Computed values

HSE06-D3(BJ)//r2SCAN+rVV10 predicts that the reaction O-H* + Co(MeCp)2 → O-Co(MeCp)* + MeCpH (first ligand exchange) on α-cristobalite SiO2(101) with 4.9 single silanols per nm² (1.63 nm² cell) (remark: r2SCAN+rVV10 missed its lab check on barriers; a spin crossing wasn't calculated; its electronic state is in doubt) has an overall barrier height, largest energy difference between any state and a later, higher one, counting desorption of 1.37 eV.